Calculated properties

rutile GeO$_2$ (No. 136) (temperature: 300, bands: hse06, carriers: electrons, doping: 19) was studied in strained cells' levels (r²SCAN, without spin-orbit coupling), where its electrons' deformation potential equals 13.7 eV.
CdAsP (No. 24) (temperature: 600, bands: hse06, carriers: electrons, doping: 19) was studied in strained cells' levels (r²SCAN, without spin-orbit coupling), where its electrons' deformation potential equals 4.0 eV.
ordered Mg$_{0.75}$Zn$_{0.25}$O (No. 221) was studied in strained cells' levels (r²SCAN, without spin-orbit coupling), where its electrons' deformation potential equals 7.2 eV.
Within strained cells' levels (r²SCAN, without spin-orbit coupling), CsSn$_3$BiSb$_2$ (No. 62) (temperature: 900, bands: hse06, carriers: electrons, doping: 19) is found to have an electrons' deformation potential of 1.9 eV.